The (102) surface of AcAl2LaO6 (No. 123) was studied in DFT (r2SCAN), where its surface energy equals 1.8 J/m².
Within ensemble Monte Carlo (on r²SCAN's valleys corrected by HSE06), MgCdTe2 (I-42d) (bands: hse06, direction: fastest, kelvin: 300, field: 100, length: 50) is found to have a maximum of the electron velocity–field curve of 1.43 10⁷ cm/s, a field required for 90% of maximum electron velocity of 24 kV/cm, a threshold field Eth for peak electron velocity of 31 kV/cm, a drop in electron drift velocity from its peak to its value at twice the peak field of 35 %, an electron drift velocity vd at E = 100 kV/cm of 0.68 10⁷ cm/s and a mean electron energy ⟨E⟩ (F = 100 kV/cm) of 0.734 eV.
Within DFT (r2SCAN), Ti5HgB8 (R-3m) is found to have a bulk modulus B of 212 GPa.
Within G0W0 with spin-orbit coupling, As2HfO7 (No. 176) is found to have a computed Eg of 7.6 eV.
HfNi2Te2 (No. 62) was studied in DFT (r2SCAN), where its E_form equals -0.6 eV per atom.
MoPaReU3 (No. 156) was studied in r²SCAN+rVV10, where its magnetic moment equals 0.0 μB/atom.
C4N2Ta3Ti3 (No. 164) was studied in DFT (r2SCAN), where its bulk modulus B equals 307 GPa.
Within r²SCAN+rVV10, ordered Ga0.2Al0.8P (No. 36) (temperature: 300, grain: 20) is found to have a r2SCAN Boltzmann-transport lattice thermal conductivity κl along the best-conducting direction at room temperature of 54.43 W/m-K, a κL (avg., isotopically pure, 300 K, r2SCAN-BTE) of 42.70 W/m-K, a proportion of heat-carrying phonon scattering due to four-phonon interactions in an r2SCAN BTE calculation at room temperature of 7.4 %, a phonon mean free path at which the normalized cumulative κL reaches 0.5 (BTE with r2SCAN, T = 300 K) of 255.7 nm, a phononic thermal conductivity κph parallel to the crystallographic a axis at room temperature from the BTE at the r2SCAN level of 54.43 W/m-K and a r2SCAN lattice thermal conductivity κL in the b direction at room temperature from the phonon Boltzmann equation of 27.22 W/m-K.